First-principles data

amorphous GaZnO_x (Ga/Zn = 1/2), Zn atom (bonded to 3 O at 1.86 to 1.93 Å), defect-free, quenched sample 5
functional: LAK on r²SCAN geometries
remark: such values missed their lab check; a learned potential made the glass
quadrupole coupling C_Q of ⁶⁷Zn: 57.6 MHz

amorphous phase of In-Ga-Zn-O with 2:1:2 cation stoichiometry, Zn atom (bonded to 5 O; 3.24 Å from the defect) at an O vacancy (charge 0; the missing O was bonded to 2 In, 1 Ga and 1 Zn; nearest metals Zn at 1.5 Å, Ga at 1.6 Å, In at 2.7 Å, In at 2.7 Å and Zn at 3.2 Å)
functional: HSE06 on r²SCAN geometries
remark: such values missed their lab check; a learned potential made the glass
quadrupole coupling C_Q of ⁶⁷Zn: -5.6 MHz